Computed values

Calculations on cubic Al16AuCu7 [Fm-3m, no. 225] with r2SCAN meta-GGA yield a V/N of 16.0 A^3/atom.

Calculations on monoclinic InZnCdSbTe2 [Cm, no. 8] (bands: hse06, direction: fastest, kelvin: 300, field: 100, length: 50) with ensemble Monte Carlo (on r2SCAN's valleys corrected by HSE06) yield a peak drift velocity vp of electrons of 1.58 10⁷ cm/s, a field required for 90% of maximum electron velocity of 4.9 kV/cm, an electric field at peak electron drift velocity of 6.6 kV/cm, a drop in electron drift velocity from its peak to its value at twice the peak field of 33 %, an electron vd (100 kV/cm) of 0.46 10⁷ cm/s and an average electron energy at 100 kV/cm of 0.958 eV.

Calculations on cubic KPo4Te3 [Pm-3m, no. 221] with r2SCAN+rVV10 yield an E_f of -0.23 eV/atom.

With optB86b-vdW, we obtain for hexagonal Pt2NaS3 [P6_3mc, no. 186] a V/N of 20.2 A^3/atom.

Calculations on monoclinic Ni6Li13Ge5O21F3 [Cm, no. 8] with a learned potential, at 300 K with vibrations, on a structure that the potential relaxed and DFT didn't yield a MLIP atomic volume at 300 K with phonon contributions of 8.66 A^3/atom.

Experiment gives AlAs (zincblende, F-43m) an electronic permittivity of 8.16. With r2SCAN meta-GGA, we obtain for tetragonal aluminum arsenide [P4_2/mnm, no. 136] an ε_elec from r2SCAN of 7.88.

With r2SCAN+rVV10, we obtain for the (01-12) rhombohedral Al2GaAg surface [R-3m, no. 166] an E_vac − EF of 4.34 eV.

Calculations on tetragonal Hf2YCsO6 [P-4, no. 81] with r2SCAN0 yield a static k value of 11.5.